First-principles data

Calculations on LaSc₆InN₈ in C2/m with r2SCAN yield a cell length a of 10.40 Å, a b-axis length of 4.693 Å, a c of 9.219 Å, a D_calc of 5.228 g/cm^3, a mean nearest-neighbour distance of 2.228 Å and an interaxial angle β in the conventional cell of 116.2 degrees.

With HSE06, we obtain for InAl3Sb2As2 in R3m (-1.5% biaxial strain in the (0001) plane) a cell length a of 4.184 Å, a c of 42.30 Å, a D_calc of 4.578 g/cm^3, a mean nearest-neighbour distance of 2.549 Å, a shortest Al–neighbor distance in the first coordination shell of 2.464 Å and a first-shell Al bond distance (max.) of 2.665 Å.